Calculated properties

1. a-InGaZnO (In:Ga:Zn = 1:3:6), O atom (bonded to 2 Ga and 2 Zn; 3.07 Å from the defect) at interstitial H (charge -1; as H on metal; nearest metals Zn at 1.6 Å, Zn at 1.7 Å, Zn at 2.7 Å, Zn at 3.0 Å and Zn at 3.0 Å): r2SCAN (remark: such values missed their lab check; a learned potential made the glass; usually not the lowest form at this charge; the sign means little, as η is near 1) nuclear quadrupole coupling constant C_Q of ¹⁷O 2.24 MHz, asymmetry parameter of the nuclear quadrupole interaction 0.90
2. amorphous In-Ga-Zn oxide (In:Ga:Zn = 1:1:2), O atom (neighbours Ga at 1.88 Å (which has 4 O), Zn at 1.96 Å (3 O), Zn at 2.06 Å (4 O), Zn at 2.17 Å (4 O); 2.98 Å from the defect) at an O vacancy holding one H (charge -1; as H on metal; the missing O was bonded to 1 In, 1 Ga and 2 Zn; nearest metals Zn at 2.0 Å, Ga at 2.0 Å, In at 2.1 Å, Zn at 2.3 Å and Zn at 3.4 Å): r2SCAN (remark: such values missed their lab check; a learned potential made the glass; it may ionize in a larger cell; metals trap two of the electrons, and in HSE06 such forms are almost never as stable as charge +1) nuclear quadrupole coupling constant C_Q of ¹⁷O 2.49 MHz, asymmetry parameter of the nuclear quadrupole interaction 0.46
3. non-crystalline InGaZnO₄ formed by cooling at 270 kelvin per picosecond, O atom (bonded to 2 In, 1 Ga and 1 Zn; 3.96 Å from the defect) at an O vacancy (charge +2; the missing O was bonded to 2 In and 1 Ga; nearest metals Ga at 2.1 Å, In at 2.4 Å, In at 2.8 Å, Ga at 3.5 Å and In at 3.8 Å): r2SCAN (remark: such values missed their lab check; a learned potential made the glass; includes a lasting rearrangement of the glass) nuclear quadrupole coupling constant C_Q of ¹⁷O 1.05 MHz, asymmetry parameter of the nuclear quadrupole interaction 0.81
4. amorphous In-Ga oxide (In:Ga = 1:1), O atom (bonded to 4 In; 2.68 Å from the defect) at an O vacancy holding two H (charge 0; as two H on metals; the missing O was bonded to 1 In and 2 Ga; nearest metals Ga at 1.8 Å, In at 2.1 Å, Ga at 2.9 Å, Ga at 3.0 Å and Ga at 3.3 Å): r2SCAN (remark: such values missed their lab check; a learned potential made the glass; includes a lasting rearrangement of the glass) nuclear quadrupole coupling constant C_Q of ¹⁷O -2.00 MHz, asymmetry parameter of the nuclear quadrupole interaction 0.71
5. a-InGaZnO (In:Ga:Zn = 2:1:1), O atom (bonded to 3 In and 1 Zn; 3.78 Å from the defect) at interstitial H (charge +1; as a hydroxyl; nearest metals Ga at 2.4 Å, In at 2.5 Å, Zn at 2.6 Å, In at 2.6 Å and Zn at 3.0 Å): HSE06 on r2SCAN geometries (remark: such values missed their lab check; a learned potential made the glass) nuclear quadrupole coupling constant C_Q of ¹⁷O 2.39 MHz
6. a-InGaZnO (In:Ga:Zn = 5:1:6), O atom (bonded to 2 In, 1 Ga and 1 Zn at 1.98 to 2.34 Å), no defects, quench #3: LAK on r2SCAN geometries (remark: such values missed their lab check; a learned potential made the glass; the sign means little, as η is near 1) nuclear quadrupole coupling constant C_Q of ¹⁷O 2.97 MHz
7. amorphous In-Ga-Zn oxide (In:Ga:Zn = 1:1:4), O atom (bonded to 1 In, 1 Ga and 2 Zn; 3.32 Å from the defect) at interstitial H (charge -1; as a hydroxyl; nearest metals Ga at 2.5 Å, Zn at 2.7 Å, In at 2.8 Å, Ga at 3.4 Å and Zn at 3.6 Å): LAK on r2SCAN geometries (remark: such values missed their lab check; a learned potential made the glass; metals trap two of the electrons, and in HSE06 such forms are almost never as stable as charge +1; includes a lasting rearrangement of the glass) nuclear quadrupole coupling constant C_Q of ¹⁷O -2.09 MHz
8. a-InGaZnO (In:Ga:Zn = 3:1:2), O atom (bonded to 2 In and 2 Zn at 1.97 to 2.21 Å), no defects, quench #4: LAK on r2SCAN geometries (remark: such values missed their lab check; a learned potential made the glass) nuclear quadrupole coupling constant C_Q of ¹⁷O -1.85 MHz
9. a-InGaZnO (In:Ga:Zn = 1:4:1), O atom (bonded to 1 In and 2 Ga; 3.13 Å from the defect) at an O vacancy holding two H (charge +2; as one H on metal and a hydroxyl; the missing O was bonded to 3 Ga; nearest metals Ga at 1.8 Å, Ga at 2.4 Å, Ga at 2.8 Å, Ga at 2.9 Å and Ga at 3.1 Å): LAK on r2SCAN geometries (remark: such values missed their lab check; a learned potential made the glass) nuclear quadrupole coupling constant C_Q of ¹⁷O 4.86 MHz
10. a-InGaZnO (In:Ga:Zn = 3:1:1), O atom (bonded to 3 In at 2.05 to 2.14 Å), no defects, quench #3: HSE06 on r2SCAN geometries (remark: such values missed their lab check; a learned potential made the glass) nuclear quadrupole coupling constant C_Q of ¹⁷O 5.07 MHz
11. a-InGaZnO (In:Ga:Zn = 10:1:1), O atom (bonded to 4 In; 3.77 Å from the defect) at interstitial H (charge -1; as a hydroxyl; nearest metals In at 2.4 Å, In at 2.5 Å, In at 2.5 Å, In at 2.6 Å and In at 3.1 Å): r2SCAN (remark: such values missed their lab check; a learned potential made the glass; it may ionize in a larger cell; metals trap two of the electrons, and in HSE06 such forms are almost never as stable as charge +1; includes a lasting rearrangement of the glass) nuclear quadrupole coupling constant C_Q of ¹⁷O 2.30 MHz, asymmetry parameter of the nuclear quadrupole interaction 0.69
12. amorphous In-Ga oxide (In:Ga = 2:1), O atom (bonded to 1 In and 2 Ga; 3.05 Å from the defect) at an O vacancy (charge +2; the missing O was bonded to 3 In and 1 Ga; nearest metals In at 2.1 Å, Ga at 2.1 Å, In at 2.4 Å, In at 2.7 Å and Ga at 3.1 Å): r2SCAN (remark: such values missed their lab check; a learned potential made the glass) nuclear quadrupole coupling constant C_Q of ¹⁷O 3.99 MHz, asymmetry parameter of the nuclear quadrupole interaction 0.44
13. a-InGaZnO (In:Ga:Zn = 4:1:1), O atom (bonded to 3 In and 1 Zn; 2.82 Å from the defect) at an O vacancy holding one H (charge -1; as H on metal; the missing O was bonded to 3 In and 1 Ga; nearest metals In at 2.2 Å, In at 2.2 Å, Ga at 2.6 Å, In at 2.9 Å and In at 3.0 Å): LAK on r2SCAN geometries (remark: such values missed their lab check; a learned potential made the glass; metals trap two of the electrons, and in HSE06 such forms are almost never as stable as charge +1; includes a lasting rearrangement of the glass) nuclear quadrupole coupling constant C_Q of ¹⁷O -2.36 MHz
14. a-InGaZnO (In:Ga:Zn = 1:3:2), O atom (bonded to 1 Ga and 2 Zn at 1.82 to 1.97 Å), no defects, quench #4: HSE06 on r2SCAN geometries (remark: such values missed their lab check; a learned potential made the glass) nuclear quadrupole coupling constant C_Q of ¹⁷O 4.13 MHz
15. amorphous Ga2O3, O atom (bonded to 3 Ga; 3.40 Å from the defect) at interstitial H (charge +1; as a hydroxyl; nearest metals Ga at 2.3 Å, Ga at 2.4 Å, Ga at 2.5 Å, Ga at 2.7 Å and Ga at 3.1 Å): HSE06 on r2SCAN geometries (remark: such values missed their lab check; a learned potential made the glass) nuclear quadrupole coupling constant C_Q of ¹⁷O 7.20 MHz